Q: What does PBEsol give for the (111) surface plane of divanadium hydride (V2H) in C222?
A: The surface energy is 2.32 J/m².

Task: estimate the r²SCAN+rVV10 result for KNaSn2Cl6 in R3.
Answer: lowest optical vibration at Γ 48 cm⁻¹, highest vibration at Γ, with the longitudinal shift 266 cm⁻¹ and mean frequency of the polar vibrations 94 cm⁻¹